{"compound": "Si(100)-2×1 surface saturated with H–Si–Si–OH dimers, all oriented the same way within a row", "system": "surface Si atom (bonded to 3 Si, and to F of the adsorbate; 2.8 Å below the adsorbate-free surface's top heavy atom; one of 2 alike) beside reacted ClF3 (split into Cl (on Si) and 3 × F (on Si)), surface coverage 0.85 nm⁻²", "method": "r2SCAN ΔSCF on r2SCAN+rVV10 geometries", "remark": "other products may be lower", "core-level Si 2p3/2 binding energy (from the vacuum level of the adsorbate-free surface, calibrated to one measured line) [eV]": 104.55, "core-level Si 2p3/2 binding-energy shift (relative to the substrate's own line) [eV]": 0.98, "initial-state part of the Si 2p3/2 shift (relative to the substrate's own line) [eV]": 0.59, "final-state (screening) part of the Si 2p3/2 shift (relative to the substrate's own line) [eV]": 0.39}
{"compound": "β-Si3N4(0001) termination carrying 6.0 NH2 + 6.0 NH per nm²", "system": "Si atom (in ClH7HfN3Si; bonded to 2 H, 2 N and Cl) of the adsorbed product of the step Hf-N-H* + SiH2Cl2 → Hf-N-SiH2Cl* + HCl (earlier: HfCl4 binds at N-H and loses Cl as HCl, then NH3 replaces the grafted group's Cl with NH2, releasing HCl (three times)), surface coverage 0.67 nm⁻²", "method": "PBEsol ΔSCF on r2SCAN+rVV10 geometries", "remark": "its lab check passed, but had no case like this; the product may have lower forms", "core-level Si 2p3/2 binding energy (from the vacuum level of the adsorbate-free surface, calibrated to one measured line) [eV]": 103.98, "core-level Si 2p3/2 binding-energy shift (relative to the substrate's own line) [eV]": -0.57}
{"compound": "bare NiSi(010), in the setting Pnma, whose b is the shortest axis", "system": "surface Si atom (bonded to H, 4 Ni and Si; 0.1 Å above the adsorbate-free surface's top heavy atom) beside reacted SiH4 (split into SiH3 (on Ni and Si) and H (on Si)), coverage 0.89 per nm²", "method": "PBEsol ΔSCF on r2SCAN+rVV10 geometries", "remark": "its lab check passed, but had no case like this; the thin slab distorts; the surface is metastable, as it has a lower form; other products may be lower", "core-level Si 2p3/2 binding energy (from the Fermi level, calibrated to one measured line) [eV]": 99.36, "core-level Si 2p3/2 binding-energy shift (relative to the substrate's own line) [eV]": -0.40}
{"compound": "adsorbate-free CoSi2(111) cut to expose an intact Si-Co-Si sandwich layer", "system": "Si atom (in ClHSi; bonded to H and Cl, and to Co and Si of the surface) of reacted SiH2Cl2 (split into ClH2Si (on Co and Si) and Cl (on Co and Si)), surface coverage 0.91 nm⁻²", "method": "r2SCAN ΔSCF on r2SCAN+rVV10 geometries", "remark": "its lab check passed, but had no case like this; other products may be lower", "core-level Si 2p3/2 binding energy (from the Fermi level, calibrated to one measured line) [eV]": 100.60, "core-level Si 2p3/2 binding-energy shift (relative to the substrate's own line) [eV]": 1.21, "initial-state part of the Si 2p3/2 shift (relative to the substrate's own line) [eV]": 0.79, "final-state (screening) part of the Si 2p3/2 shift (relative to the substrate's own line) [eV]": 0.42}
{"compound": "amorphous SiO2 with 4.1 OH groups/nm²", "system": "Si atom (in C3H8ClOSi; bonded to O, C and Cl, and to O of the surface) of the adsorbed product of the step O-Si(nPr)Cl2* + H2O → O-Si(nPr)Cl(OH)* + HCl (earlier: Si(nPr)Cl3 binds at O-H and loses Cl as HCl), surface coverage 0.69 nm⁻²", "method": "HSE06 ΔSCF on r2SCAN+rVV10 geometries", "remark": "its lab check passed, but had no case like this; one small patch, and a learned potential made the glass; the surface is metastable, as it has a lower form; the product may have lower forms", "core-level Si 2p3/2 binding energy (from the vacuum level of the adsorbate-free surface, calibrated to one measured line) [eV]": 108.14, "core-level Si 2p3/2 binding-energy shift (relative to the substrate's own line) [eV]": -0.77}
{"compound": "bare Cu(111)", "system": "Si atom (in ClH2Si; bonded to 2 H and Cl, and to 3 Cu of the surface) of reacted SiH3Cl (split into ClH2Si (on Cu) and H (on Cu)), coverage 1.14 per nm²", "method": "PBEsol ΔSCF on r2SCAN+rVV10 geometries", "remark": "its lab check passed, but had no case like this; other products may be lower", "core-level Si 2p3/2 binding energy (from the Fermi level, calibrated to one measured line) [eV]": 100.29}
{"compound": "gaseous disilazane", "system": "Si atom (bonded to 3 H and N; one of 2 alike), isolated molecule", "method": "r2SCAN ΔSCF on r2SCAN+rVV10 geometries", "core-level Si 2p3/2 binding energy (from the vacuum level, calibrated to one measured line) [eV]": 107.09, "core-level Si 2p3/2 binding-energy shift (relative to Si bonded to 4 H in gaseous SiH4) [eV]": -0.01, "initial-state part of the Si 2p3/2 shift (relative to Si bonded to 4 H in gaseous SiH4) [eV]": 0.20, "final-state (screening) part of the Si 2p3/2 shift (relative to Si bonded to 4 H in gaseous SiH4) [eV]": -0.21}
{"compound": "hydroxylated (-111) surface of monoclinic HfO2 with 2.3 terminal and 2.3 bridging OH groups per nm²", "system": "Si atom (bonded to N and 3 C; one of 2 alike) of intact adsorbed SiMe3(NHSiMe3), surface coverage 0.76 nm⁻²", "method": "PBEsol ΔSCF on r2SCAN+rVV10 geometries", "remark": "its lab check passed, but had no case like this", "core-level Si 2p3/2 binding energy (from the vacuum level of the adsorbate-free surface, calibrated to one measured line) [eV]": 105.79}
{"compound": "clean C54 TiSi2(001) surface", "system": "surface Si atom (bonded to 2 Si and 4 Ti, and to Si of the adsorbate; 0.1 Å below the adsorbate-free surface's top heavy atom) beside reacted trisilylamine (split into H8NSi3 (on Si and Ti) and H (on Si and Ti)), surface coverage 0.64 nm⁻²", "method": "r2SCAN ΔSCF on r2SCAN+rVV10 geometries", "remark": "its lab check passed, but had no case like this; the thin slab distorts; the surface is metastable, as it has a lower form; other products may be lower", "core-level Si 2p3/2 binding energy (from the Fermi level, calibrated to one measured line) [eV]": 99.13, "core-level Si 2p3/2 binding-energy shift (relative to the substrate's own line) [eV]": 0.15, "initial-state part of the Si 2p3/2 shift (relative to the substrate's own line) [eV]": 0.17, "final-state (screening) part of the Si 2p3/2 shift (relative to the substrate's own line) [eV]": -0.02}
{"compound": "hydrogen-passivated Si0.5Ge0.5(100)-2×1 surface (one H on each dimer atom)", "system": "surface Si atom (bonded to H, Si and Ge, and to C of the adsorbate; 0.1 Å above the adsorbate-free surface's top heavy atom) beside reacted CO (inserted into a surface Ge-Si bond), surface coverage 0.82 nm⁻²", "method": "HSE06 ΔSCF on r2SCAN+rVV10 geometries", "remark": "one random arrangement of the alloy; other products may be lower", "core-level Si 2p3/2 binding energy (from the vacuum level of the adsorbate-free surface, calibrated to one measured line) [eV]": 104.25, "core-level Si 2p3/2 binding-energy shift (relative to the substrate's own line) [eV]": 0.25}
{"compound": "gaseous (bis(trimethylsilyl)amido)diethylindium (InEt2(hmds))", "system": "Si atom (bonded to N and 3 C; one of 2 alike), single molecule in vacuum", "method": "PBEsol ΔSCF on r2SCAN+rVV10 geometries", "remark": "its lab check passed, but lacked some of these elements", "core-level Si 2p3/2 binding energy (from the vacuum level, calibrated to one measured line) [eV]": 105.45, "core-level Si 2p3/2 binding-energy shift (relative to Si bonded to 4 H in gaseous SiH4) [eV]": -1.65}
{"compound": "amorphous Al2O3 with 7.2 OH groups/nm²", "system": "Si atom (bonded to C and 3 Cl, and to O of the surface) of intact adsorbed SiMeCl3, surface coverage 0.90 nm⁻²", "method": "r2SCAN ΔSCF on r2SCAN+rVV10 geometries", "remark": "its lab check passed, but had no case like this; one small patch, and a learned potential made the glass; the surface is metastable, as it has a lower form; at best metastable, as a reacted form is lower; a bond of the surface opens", "core-level Si 2p3/2 binding energy (from the vacuum level of the adsorbate-free surface, calibrated to one measured line) [eV]": 107.81}
{"compound": "bare GaAs(110)", "system": "Si atom (in Cl3Si; bonded to 3 Cl, and to As of the surface) of reacted SiCl4 (split into Cl3Si (on As) and Cl (on Ga)), coverage 0.74 per nm²", "method": "PBEsol ΔSCF on r2SCAN+rVV10 geometries", "remark": "its lab check passed, but had no case like this; other products may be lower", "core-level Si 2p3/2 binding energy (from the vacuum level of the adsorbate-free surface, calibrated to one measured line) [eV]": 107.57}
{"compound": "bare TiN(100)", "system": "Si atom (bonded to 2 N and 2 C) of intact adsorbed SiMe2(NMe2)2, coverage 0.86 per nm²", "method": "RPBE ΔSCF on r2SCAN+rVV10 geometries", "remark": "its lab check passed, but had no case like this; the hole is probably overscreened in this small cell", "core-level Si 2p3/2 binding energy (from the Fermi level, calibrated to one measured line) [eV]": 102.96}